Computed values

Compound, Space group, Functional, Lowest zone-centre optic mode frequency (negative when imaginary) [cm⁻¹]
Cr8Ni, I4/mmm, PET-OMat-S (machine-learned potential), 104.3